clean Cu(111) vs. SiOCH modelled as methylated a-SiO2 with 2.8 Si-CH3/nm² and 1.4 OH/nm², initial uptake of tricarbonyl(1,3-cyclohexadiene)ruthenium after the inhibitor bis(dimethylamino)dimethylsilane (100 Pa; a layer with a one-molecule gap in each cell wherever it stays, which leaves SiOCH with none), precursor gas at 10 Pa / transition-state theory on r²SCAN+rVV10 (no better than guessing on published processes) (remark: this method missed its lab check on sticking probabilities; first steps on ideal surfaces, not a film's selectivity; one patch of a glass that a learned potential made; the limits are for a further step that takes 1 s or no time; the slab may have a lower form; this approach missed its lab check on selectivity) / lower bound on the orders of magnitude by which uptake is faster on Cu(111) than on SiOCH at 150 °C: 14.6 / lower bound on the orders of magnitude by which uptake is faster on Cu(111) than on SiOCH at 250 °C: 12.8 / lower bound on the orders of magnitude by which uptake is faster on Cu(111) than on SiOCH at 350 °C: 9.5 / upper bound of log_10(r_Cu(111)/r_SiOCH), r = uptake rate, at 150 °C: 15.6 / upper bound of log_10(r_Cu(111)/r_SiOCH), r = uptake rate, at 250 °C: 14.8 / upper bound of log_10(r_Cu(111)/r_SiOCH), r = uptake rate, at 350 °C: 13.5